Simulation summary

Q: What does optB88-vdW give for hcp Zn (relaxed from Cmcm) (remark: doubtful: it includes the strain energy of another functional's geometry)?
A: The energy relative to the hcp structure is -0.02 meV/atom.